Computed values

Formula  System  Method  Remark  Result
amorphous SiO2  reaction Si-O + HF → Si-F + H-O of one molecule with one Si-O bond, at one 1.63 Å bond picked for a low transition state, with the attacked Si bonded to 4 O, and the leaving O to 2 Si at an angle of 125° to the bond, at the transition state  r²SCAN+rVV10  a learned potential made the glass  Bader atomic charge Q of the attacked silicon centre 3.26 e; Bader charge q(O) of the leaving atom -1.55 e; Bader charge of the molecule-derived F -0.79 e; Bader effective charge of the H atom that undergoes transfer 0.69 e
amorphous 5:1:3 indium-gallium-zinc oxide  O atom (bonded to 4 In; 3.97 Å from the defect) at an O vacancy (charge +2; the missing O was bonded to 4 In; nearest metals In at 2.1 Å, In at 2.4 Å, In at 2.5 Å, In at 2.6 Å and Zn at 3.7 Å)  LAK on r²SCAN geometries  such values missed their lab check; a learned potential made the glass; the sign means little, as η is near 1  ¹⁷O quadrupole coupling C_Q (eQV_zz/h) 1.26 MHz
aqueous [Cu(C2H4NO2)(OH)(H2O)2] complex  square pyramidal, doublet, ligand bound by 1 amine N and 1 carboxyl O; ligand, in any protonation state: glycinate  ωB97M-V/SMD//B3LYP-D4 with no outer waters  -  partial charge on Cu from IAO population analysis 1.38 e; intrinsic atomic orbital charge on the glycinate ligand -0.71 e; average net charge per water ligand from IAO population analysis 0.06 e; net charge of the coordinated OH group in the intrinsic atomic orbital basis -0.78 e; highest IAO charge on any H atom 0.434 e; unpaired spin population on the Cu atom 0.71
Mo(CH2CHCHCH) adsorbate on Mo(110)  -  rev-vdW-DF2  -  net QTAIM charge on the adsorbate -1.49 e; adsorption-induced work function shift Δφ for a surface area of 1.12 nm² per adsorbate -0.73 eV; highest-frequency harmonic mode of the adsorbate 2949 cm^-1
α-GaN  vacancy on the Ga sublattice next to a vacancy on the N sublattice, charge +1, spin 1/2, about C1 symmetry, nucleus: Ga with 4 N at 1.93 to 1.95 Å, 1.93 Å from the atom with the most spin  DD-PBE0 on HSE06 geometries  the isotropic part lacks core polarization  isotropic hyperfine parameter a(⁶⁹Ga) -94.3 MHz; anisotropic part (A∥ − a_iso)/2 of the ⁶⁹Ga hyperfine interaction 3.88 MHz
Hf(NH2)Cl4* dissociation to Hf(NH)Cl4* + H* on the HfN(100) surface exposing both Hf and N  -  optB88-vdW//rev-vdW-DF2  this method puts whole depositions too far uphill; the program warned about an electronic state  ΔrE for separately adsorbed species -0.34 eV
a-InGaZnO4  In atom (neighbours O at 2.15, 2.21, 2.22 and 2.25 Å; H at 2.09 Å; nearest metal Zn at 2.97 Å; 1.85 Å from the defect) with the most spin in its sphere at an O vacancy holding one H (charge 0; as H on metal; the missing O was bonded to 1 In, 1 Ga and 1 Zn; nearest metals In at 1.9 Å, Zn at 2.0 Å, Ga at 2.3 Å, In at 2.8 Å and In at 3.5 Å)  HSE06 on r²SCAN geometries  not checked against measurements; a learned potential made the glass; it may ionize in a larger cell; this method's Ga and In couplings were 30 to 70% too small in two measured radicals; the isotropic part lacks core polarization; this form is never the stable one in HSE06  ¹¹⁵In Fermi contact hyperfine coupling 3700 MHz; smallest-magnitude principal value of the ¹¹⁵In hyperfine tensor 3638 MHz; principal ¹¹⁵In hyperfine coupling constant of intermediate magnitude 3642 MHz; principal hyperfine parameter Aii of ¹¹⁵In (largest in magnitude) 3820 MHz
hydrogenated amorphous SiCN with 39 atomic percent hydrogen (simulated as Si36N22C28H54)  reaction Si-H + HCl → Si-Cl + H2 of one molecule with one Si-H bond, for a single site chosen for its low-energy transition state, bond length 1.5 Å, the Si under attack bound to 1 H, 2 N and 1 C and the departing H to 1 Si  r²SCAN on r²SCAN+rVV10 geometries  barely checked against measurements; the glass is a bond-switching model; probably about 0.2 eV too low, to judge by coupled cluster on molecules  transition state energy ETS (referenced to the free gas and pristine glass) 0.89 eV; barrier height from the molecule's lowest-energy configuration adjacent to the bond 0.28 eV